Computed values

According to BEEF-vdW, the ZrTi₄Ir (100) surface (space group C2/m) (4.0 Å film) (remark: doubtful: it includes the strain energy of another functional's geometry) has a surface energy σ of 2.23 J m⁻².
According to HSE06, the Ba₂HfS₂Se₂ (100) surface (space group I4/mmm) (9.8 Å film) has an ionization energy of 5.01 eV.
At the HSE06 level, the neutral point defect V_Cd (next to 6 Te) in Pb₂CdSeTe₂ (space group C2/m) (36-atom cell) (remark: doubtful: the cells may differ in a second way, such as a distortion that only some of them made, so their differences needn't come from the stated change) shows a theoretical largest eigenvalue gap in the neighborhood of the Fermi level of 0.639 eV.
According to optB88-vdW, the neutral point defect V_Cd (site 3 of 6) in Cd₆ZnSe₃Te₄ (space group P1) (28-atom cell, from the pure elements) (remark: doubtful: it includes the strain energy of another functional's geometry) has a formation enthalpy of 2.59 eV.
At the r2SCAN level, Na₂AlGaP₂H₂ (space group Cm) shows an E_form of -0.53 eV per atom.
At the r2SCAN level, the Nb₂IrAl₃ (101̄0) surface (space group P6₃/mmc) (8.9 Å film) shows a work function of 3.94 eV.
At the r2SCAN level, K2Sb2SSe3 (space group P1) shows an E_form of -0.83 eV per atom.
At the r2SCAN level, a neutral Nb vacancy (next to 8 Nb) in Nb3Mo (space group Fm-3m) (32-atom cell) shows a D(E) averaged from about 0.4 eV below to about 0.4 eV above E_F of 1.043 states/eV per atom.
According to r2SCAN+D3(BJ), a 2D sheet of Ta₂TiPt₂Se₁₀ (space group Cm) (2 layers) has a cleavage energy E_cl of 0.46 J m⁻².
According to HSE06, CoSe2 (space group Fd-3m) has a D(E) averaged from about 0.4 eV below to about 0.4 eV above E_F of 0.339 states/eV per atom.
According to r2SCAN, the SrNiGeN (100) surface (space group P4/nmm) (3.8 Å film) has a theoretical E_g of 0.00 eV.
According to HSE06, the YNiGe₂ (100) surface (space group Cmcm) (10.1 Å film) (remark: doubtful: it includes the strain energy of another functional's geometry) has a surface energy σ of 1.37 J m⁻².
According to TASK, a sheet of Hf2SSe3 (space group P21/m) (1 layer) has a reciprocal of the direction-averaged inverse hole effective mass of 0.241 mₑ.
At the HSE06 level, the La₄PdZn (101) surface (space group P4/mcc) (4.7 Å film) shows a theoretical E_g of 0.00 eV.
According to HSE06, the D019 Co₃Pt (0001) surface (space group P6₃/mmc) (8.2 Å film) (remark: doubtful) has a work function of 4.72 eV.
At the r2SCAN level, Ti₅RhPd₄ (space group P4/mmm) shows an atomic volume of 15.2 Å^3/atom.
At the HSE06 level, the monoclinic lutetia (100) surface (4.5 Å film) shows an electron affinity (EA) of 1.98 eV. Experimentally, Lu2O3 (Ia-3) has an electron affinity of 2 eV.
At the r2SCAN+rVV10 level, the MnAgZn (110) surface (space group P4/nmm) (7.9 Å film) shows a surface energy σ of 1.92 J m⁻².
According to r2SCAN, K₄Ag₂SbBi (space group Amm2) has an E_form of -0.47 eV per atom.
At the LDA level, a film with its surfaces parallel to the (110) planes of TiTaMnIr (about 9 Å thick) shows a work function of 4.83 eV.
At the r2SCAN+D3(BJ) level, a 2D sheet of Hf₃VS₄Se₄ (space group Pm) (1 layer) shows a D(E) averaged from about 0.2 eV below to about 0.2 eV above E_F of 0.160 states/eV per atom, a near-E_F spin polarization of 75.48 % and a largest local magnetic moment (spin contribution) of 1.236 μ_B.
According to HSE06, the point defect B_N (site 3 of 3) in Ti₆CN₅ (space group P3̄m1) (1 in 20) has a substitutional energy of 2.28 eV.
According to r2SCAN, the neutral point defect V_Sb in La₅Sb₃Br (space group P6₃/mcm) (36-atom cell) has an average outward relaxation of the first-neighbor shell around the defect of 0.046 Å and a greatest distance moved by any host atom of 0.127 Å.
According to HISS, a sheet of La2GeI2 (space group R-3m) (1 layer) has a theoretical minimum direct band gap of 0.954 eV and a reciprocal of the direction-averaged inverse hole effective mass of 0.587 mₑ.